Within RPA+ on HSE06's orbitals, Sc migration by the vacancy mechanism in Al2O3 (θ-phase, on Al's site, paired with a vacancy of Al, charge -3) (remark: this method missed its lab check) is found to have a migration energy along the [0 1 0] direction of 2.56 eV. Interstitial arsenic (As_i) diffusion in monoclinic hafnium oxide (charge state -1) was studied in r²SCAN, where its migration barrier within the (1 0 0) plane equals 1.73 eV and its E_m (3D, upper bound) equals 2.64 eV. Interstitial copper (Cu_i) diffusion in orthorhombic disilicon dinitride oxide (charge state 0, unpaired electrons: 1) was studied in HSE06, where its migration energy along [0 0 1] equals 0.28 eV. Within HSE06, boron-vacancy-assisted migration of boron-site gallium in zinc-blende boron nitride (charge state -3) is found to have a barrier to long-range migration in three dimensions of 3.33 eV and a maximum saddle-point energy of jumps in which the solute moves of 0.72 eV. N migration by the interstitial mechanism in Si (Fd-3m) (diamond-cubic, charge -1) was studied in r²SCAN, where its barrier to long-range migration in three dimensions equals 0.46 eV. Within RPA+ on HSE06's orbitals, Cu migration by the interstitial mechanism in WSe2 (bulk 2H, charge +1) (remark: this method missed its lab check) is found to have a migration energy within the (0 0 1) plane of 0.40 eV. Within HSE06, interstitial hafnium (Hf_i) diffusion in bixbyite scandium oxide (charge state +4) (remark: In r2SCAN another form that isn't compact lies up to 0.1 eV below the one that the barrier counts from) is found to have a barrier to long-range migration in three dimensions of 2.90 eV. Within r²SCAN, tantalum-vacancy-assisted migration of tantalum-site aluminum in bcc tantalum is found to have a barrier to long-range migration in three dimensions of 0.91 eV, a maximum saddle-point energy of jumps in which the solute moves of 0.90 eV, an activation energy for diffusion of 3.61 eV, an E_f^vac of 3.05 eV and an E_b(sol–vac) (attraction positive) of 0.35 eV. When Ta (phase not stated) is measured, the activation energy of diffusion is 306.2 kJ/mol (for Al, 1750 to 2050 K). Within r²SCAN, interstitial sulfur (S_i) diffusion in zircon-type hafnium silicate (charge state +2) is found to have a migration energy along [0 0 1] of 1.59 eV and an E_m (3D, upper bound) of 2.04 eV. Within HSE06, Zn migration by the interstitial mechanism in La2O3 (hexagonal, charge 0) (remark: this method missed its lab check) is found to have a migration energy within the (0 0 1) plane of 0.72 eV. Interstitial phosphorus (P_i) diffusion in gallium arsenide (charge state -1) was studied in CCSD(T) embedded in RPA+, where its E_mig for diffusion in three dimensions equals 0.88 eV. B migration by the interstitial mechanism in BaCo2B2 (I4/mmm) (path: the easiest) was studied in r2SCAN on a learned potential's paths, where its E_mig equals 0.82 eV. Within r²SCAN, Si migration by the vacancy mechanism in ZnO (P63mc) (wurtzite, on Zn's site, paired with a vacancy of Zn, charge 0) is found to have a migration barrier within the (0 0 1) plane of 2.50 eV and an E_m (3D, upper bound) of 3.02 eV. Vacancy-mediated silicon self-diffusion in tetragonal tungsten disilicide (path: the easiest) was studied in r2SCAN on a learned potential's paths, where its E_mig equals 0.70 eV. Within RPA+ on r2SCAN's orbitals, interstitial magnesium (Mg_i) diffusion in aluminum arsenide (charge state +2) is found to have an E_mig for diffusion in three dimensions of 1.06 eV. Tantalum-vacancy-assisted migration of tantalum-site vanadium in rock-salt tantalum carbide was studied in r²SCAN (remark: The lowest form has the vacancy as far from the guest as the definition allows, so they may repel, and be kept together only by the definition), where its barrier to long-range migration in three dimensions equals 4.89 eV and its maximum saddle-point energy of jumps in which the solute moves equals 3.78 eV.